Computed values

Q: What does r2SCAN with a full core hole give for an O atom (neighbours Zn at 1.99 Å (which has 4 O), In at 2.15 Å (5 O), In at 2.15 Å (5 O), In at 2.17 Å (6 O); 2.56 Å from the defect) at an O vacancy (charge 0; the missing O was bonded to 4 In; nearest metals In at 1.8 Å, In at 2.1 Å, In at 2.4 Å, In at 2.6 Å and In at 3.8 Å) in amorphous multicomponent oxide with In, Ga and Zn cations in a mole ratio of 3:1:1 (spectral broadening 1 eV, measured ZnO peak used as the energy calibration standard) (remark: not checked against measurements; a learned potential made the glass)?
A: The peak cross-section of the O K-edge absorption (1st of 4 peaks) is 0.66 Mb, the peak cross-section of the O K-edge absorption (2nd of 4 peaks) is 0.67 Mb, the peak cross-section of the O K-edge absorption (3rd of 4 peaks) is 1.01 Mb and the peak cross-section of the O K-edge absorption (4th of 4 peaks) is 0.32 Mb.

Task: estimate the PBEsol at r2SCAN's lattice result for the H-vacancy pair (H_i–v_Ge) in rutile GeO2 (charge -3, Cs symmetry, local vibrational mode: the 2nd highest of 2, a bend or wag of H across its bond to O).
Answer: harmonic wavenumber 1162 cm-1

Task: estimate the HISS result for a Ti-on-Zr substitution (Ti_Zr) in baddeleyite (ZrO2) (net spin moment: 1 μB for charge +1, 0 μB for charge 0) (remark: the same atoms are lower as another defect; such values missed their lab check).
Answer: vertical emission energy if radiative (electron capture at charge +1) 3.67 eV

Task: estimate the r2SCAN on HSE06 geometries result for the Ti-Cl pair (Ti_Si–Cl_C) in 4H-SiC (S = 1/2 defect in 4H, Q = +2, occupying C_k and Si_k, ~Cs symmetry).
Answer: net spin on all the C atoms 0.14 electrons, net spin on all the Cl atoms 0.03 electrons, net spin on all the Si atoms 0.15 electrons and net spin on all the Ti atoms 0.68 electrons

Q: What does HSE06+D3(BJ) give for a onefold-coordinated O atom bonded to a single Al near the interface of amorphous Al2O3 on monolayer MoS2 (0.3 Å into the a-Al2O3 from interface 2) (remark: one site in one model; a nearby site is lower; a lower state of another sort isn't counted; includes a wider rearrangement of the stack; not converged with the cell's size; this method missed its lab check; includes rebonding)?
A: The mass-weighted displacement ΔQ between the charge states (+1/-1) is 8.8 amu^½ Å.

Q: What does HSE06 give for Cd on Ba's site in tetragonal BaTiO3 [P4mm] (remark: the perfect host is probably unstable at 0 K; the carriers may be the host's own; a charge may not be stable)?
A: The highest stable charge is 2 e.

Task: estimate the rev-vdW-DF2 result for an ordered monolayer of the amine C8H19N (R-NH2 → RNH2*, R = octyl) on unmodified silver (111) (4.63 molecules/nm², 1 per cell) (remark: this kind of calculation missed its lab check; such tilts were far too large).
Answer: tilt of the tails from the surface normal 36 degrees

Q: What does harmonic transition-state theory on RPBE//rev-vdW-DF2 give for the reaction Ir(EtCp)* → Ir(cyclo[C(CH2CH2)CHCHCHCH])* + H* on Ir(100)?
A: The log10 of the forward rate constant in s⁻¹ (200 °C) is 3.2, the log10 of the forward rate constant in s⁻¹ (300 °C) is 4.7 and the log10 of the forward rate constant in s⁻¹ (400 °C) is 5.8.

Q: What does RPBE//rev-vdW-DF2 give for SiH3N(CH3)2(ads) on Si-terminated t-WSi2(112) (O precoverage = 12.9 nm⁻²) (surface cell area 1.24 nm²) (remark: the same calculation in rev-vdW-DF2 missed its lab check on clean surfaces; the surface itself rearranges; may include a further rebuilding of the surface)?
A: The adsorption energy (negative if bound) is -0.14 eV and the change in adsorption energy from the clean surface (positive if weaker) is 0.10 eV.

Task: estimate the RPBE on rescaled r2SCAN geometries result for interstitial N paired with Mn substituting for Al in cubic Al [Fm-3m] (separated by 4.33 Å, 1 host atom adjacent to both, 4 Al around N, 108-site supercell) (remark: not checked against measurements; may not be converged with the k-mesh).
Answer: binding energy (positive if they attract) 0.051 eV

Task: estimate the HSE06 ΔSCF on r2SCAN+rVV10 geometries result for a C atom (in C6H18N3Sn; bonded to 3 H and N; C-N 1.48 Å; one of 2 alike) of reacted Sn(NMe2)4 (split into C6H18N3Sn (on In) and C2H6N (on P)) on bare InP(110) (coverage 0.68 per nm²) (remark: its lab check passed, but had no case like this; other products may be lower).
Answer: core-level C 1s binding energy (from the vacuum level of the adsorbate-free surface, calibrated to one measured line) 290.28 eV

Q: What does PBEsol at r2SCAN's lattice give for the Sc-N pair (Sc_Hf–N_O) in HfZrO4 [Pc] (polar ortho. phase, Hf and Zr (001) planes stacked alternately, O site of coordination number 3, net charge +2, C1 defect symmetry)?
A: The mean distance from N to 2 O neighbours (for the defect's N) is 1.453 Å.

Q: What does HSE06 give for DB_Si (back-bonded to 1 Ge + 1 O + 1 Si) in the near-interface region of SiO2/Si0.5Ge0.5(001) with Si0.5Ge0.5 strained in plane to Si (0.7 Å into the Si0.5Ge0.5 from interface 2, total charge 0, reaction: Si-H + H2O → Si-OH + H2) (remark: one path at one site in one model; the bonds that change differ from those named; an end point may not be fully relaxed; not checked against measurements)?
A: The forward barrier is 1.63 eV, the reverse barrier is 1.48 eV and the reaction energy (final less initial state) is 0.16 eV.

Q: What does r²SCAN give for vacancy-assisted La migration in cubic PtAl2 [Fm-3m] (Al-substitutional, in a pair with V_Al, rich limits at Δμ_i = 0 or zero vacancy formation energy, whichever is reached first, without other compounds) (remark: this method missed its lab check; may not be converged with the cell's size; diffusion in real samples may be far faster)?
A: The activation energy of diffusion with equilibrium vacancies (Pt-rich) is 0.91 eV and the activation energy of diffusion with equilibrium vacancies (Al-rich) is 2.36 eV.

Q: What does HSE06 give for the Al–vacancy pair (v_C–Al_C) in cubic C [Fd-3m] (charge -2, spin 1/2, about C2h symmetry, nucleus: C with 4 C at 1.52 to 1.55 Å, 1.52 Å from the atom with the most spin, mean of 4 alike)?
A: The isotropic ¹³C hyperfine coupling a is -6.85 MHz, the axial ¹³C hyperfine coupling b (A∥ = a + 2b) is 0.48 MHz, the net spin on the atom (in its Voronoi cell) is -0.002 electrons, the net s spin on the atom (in its PAW sphere) is -0.001 electrons and the net p spin on the atom (in its PAW sphere) is -0.004 electrons.

Q: What does LC-ωPBE-D3(BJ)/SMD//B3LYP-D4 give for aqueous Si-N bond scission in Si(OH)3-N(SiH3)2 (a cluster representing silicon nitride) by H3PO4 in the presence of H3O⁺ (with 3 extra water molecules treated explicitly, 1 mol L⁻¹ preassembled etchant, via an associative pathway) (remark: this method missed its lab check; the change with temperature is unreliable; ωB97M-V's Si-N barriers are far below those from measured etch rates)?
A: The log10 of the Eyring rate per bond in s⁻¹ (80 °C, 1 mol/L of preassociated etchant) is 2.0 and the log10 of the Eyring rate per bond in s⁻¹ (160 °C, 1 mol/L of preassociated etchant) is 2.0.